Computed values

| crystal | system | functional | result |
|---|---|---|---|
| transition state 3 in the aqueous-phase Si–Ge scission of the SiGe model cluster SiH2(GeH3)-GeH3 by HF | 3 further explicit waters, etchant at 1 mol/L, associative path; at this point: H transfer | B3LYP-D4/C-PCM | d(Si–Ge) for the bond to the leaving group 3.772 Å; imaginary frequency (absolute value) 498 1/cm |
| intermediate 2 of the aqueous SiH(GeH3)F-GeH3 + HF reaction (Si-Ge bond breaking, cluster model of SiGe) | 3 further explicit waters, etchant at 1 mol/L, associative path; at this point: with the bond broken and a new group on the center | B3LYP-D4/C-PCM | d(Si–Ge) for the bond to the leaving group 3.768 Å |